DFT results

NiSi (space group Pnma), K on Si's site
functional: r2SCAN
QTAIM atomic charge q(K): 0.56 e
local magnetic moment on K: 0 Bohr magnetons
relaxation volume: 14.9 Å³
shortest K-Ni interatomic distance: 2.56 Å
shortest K-Si interatomic distance: 2.86 Å

Mo3Si (space group Pm-3n), K on Si's site
functional: r2SCAN
QTAIM atomic charge q(K): 0.37 e
local magnetic moment on K: 0 Bohr magnetons
relaxation volume: 10.7 Å³
shortest K-Mo interatomic distance: 2.84 Å

K on Ta's site in amorphous Ta75Si25, mean over sites
functional: r2SCAN
remark: a learned potential made the glass
electrons lost by K according to Bader charge analysis: 0.43 e
QTAIM atomic volume of K: 13.3 Å³
K magnetic moment: 0 Bohr magnetons
distance between K and the closest atom: 2.61 Å

α-quartz silicon(IV) oxide (space group No. 154), Zr dopant on a Si site adjacent to an interstitial K atom (Zr_Si–K_i), charge +1, atom: K with 8 O at 2.43 to 2.96 Å and 5 Si at 2.99 to 3.13 Å, part of the defect
functional: r2SCAN
K Bader charge q (ground state): 0.83 e